DFT (r2SCAN) gives Al3Ti10Sb3 [P-62m] a total magnetic moment per atom of 0.00 Bohr magnetons per atom. HSE06+D3 predicts that Cu2CdSnSe3S [Cm] has a calculated minimum direct band gap of 0.91 eV, a calculated band gap with SOC of 0.86 eV, a density ρ of 5.70 g/cc and an energy relative to the most stable decomposition products of 2 meV atom⁻¹.